Simulation summary

Calculations on the ZnTe/Zn0.375Mg0.625Te heterojunction (substrate: GaSb(001)) with HSE06+SOC yield a CBO (Zn0.375Mg0.625Te relative to ZnTe) of 0.152 eV, a VBO (ZnTe relative to Zn0.375Mg0.625Te) of 0.423 eV, a calculated band gap E_g of ZnTe of 1.96 eV and a calculated band gap E_g of Zn0.375Mg0.625Te of 2.53 eV.